First-principles data

crystal, space group, system, functional, theoretical band gap E_g [eV]
Cu4Cs4Te3Se, "Cm, No. 8", -3% uniaxial deformation along [100], HSE06, 2.5